Calculated properties

| Formula | Space group | Functional | Remark | Result |
|---|---|---|---|---|
| tetragonal Cd2SnGeN4 | No. 82 | HSE06 | - | computed least direct gap 1.24 eV; computed band gap with spin-orbit coupling 1.24 eV |
| trigonal Ti7SnO | No. 156 | r²SCAN | - | formation energy -0.78 eV per atom |
| trigonal Ta7C6Bi2 | No. 164 | r²SCAN | the crystal is unstable | energy given off on taking up solid Cu 0.09 eV per Cu atom |
| Pm-3m ZrRh3(100) on Pnma SrHfO3(010) | - | r2SCAN+rVV10 | - | shortest distance across 2.10 Å; interface dipole 1.20 eV |